At the HSE06 ΔSCF on r²SCAN+rVV10 geometries level, a surface Hf atom (bonded to 5 O, and to O of the adsorbate; 1.4 Å below the adsorbate-free surface's top heavy atom) beside reacted atomic O (turned into H2NO (with NH2 from the slab, on Hf)) on aminated m-HfO2(001) with 3.8 bridging NH2/nm² and 3.8 bridging OH/nm² (coverage 0.95 × 10¹⁴ cm⁻²) (remark: its lab check passed, but had no case like this; the surface is metastable, as it has a lower form; its calibration, in a metal, may not carry over; other products may be lower; less sure for a transition metal in a compound) shows a Hf 4f7/2 BE (vs. E_vac of the adsorbate-free surface, one-point calibration to experiment) of 20.65 eV.